First-principles data

The reaction C4H7O2* + H2 → nPrCOOH + H* at a full inhibitor layer of butanoic acid (bound by nPrCOOH + OH* → C4H7O2* + H2O; 0.7 per nm²) on methylated amorphous SiO2 (a model of SiOCH), with 2.8 Si-CH3 and 1.4 OH per nm² (1.45 nm² cell) was studied in r2SCAN+rVV10 (remark: one patch of a glass that a learned potential made; the slab may have a lower form), where its d(H–Si) of the new bond in the product equals 1.47 Å.